When a wurtzite ZnO(0001) thin-film capacitor with its top and bottom W(110) electrodes shorted together (8 cation planes, bcc W electrodes pseudomorphically strained to the film, single domain) is calculated with r²SCAN+rVV10 (remark: not checked against measurements), the lower principal epitaxial strain of the electrode on the film (tensile positive) is 2.4 % and the first principal strain ε_1 of the electrode lattice-matched to the film (tension positive) is 4.5 %. We ran r²SCAN+rVV10 on a (100)-oriented tetragonal Hf0.5Zr0.5O2 film (P42/nmc) sandwiched between short-circuited nitrogen-terminated TiN(111) electrodes (8 cation planes thick, ordered alloy, clamped to the polar phase's lattice, pseudocubic indices, fourfold axis in the plane along the polar phase's long axis, rock-salt TiN strained to fit the film, abrupt single-domain model) (remark: not checked against measurements) and found that its lower principal epitaxial strain of the electrode on the film (tensile positive) is 1.2 % and its first principal strain ε_1 of the electrode lattice-matched to the film (tension positive) is 1.4 %. When a shorted capacitor of tetragonal (P42/nmc) ZrO2 (100) between O-ended RuO2(100) electrodes (8 cation planes thick, clamped to the polar phase's lattice, pseudocubic indices, fourfold axis in the plane along the polar phase's long axis, rutile RuO2 strained to fit the film, single domain) is calculated with r²SCAN+rVV10 (remark: not checked against measurements), the lower principal epitaxial strain of the electrode on the film (tensile positive) is -3.5 % and the first principal strain ε_1 of the electrode lattice-matched to the film (tension positive) is -0.8 %. When a shorted capacitor of wurtzite Al0.67Sc0.33N (0001) between Mo(110) electrodes (8 cation planes thick, ordered alloy with zigzag chains of the rarer cation, at -2% biaxial strain, bcc Mo strained to fit the film, abrupt single-domain model) is calculated with r²SCAN+rVV10 (remark: not checked against measurements), the lower principal epitaxial strain of the electrode on the film (tensile positive) is -6.3 % and the first principal strain ε_1 of the electrode lattice-matched to the film (tension positive) is 1.6 %.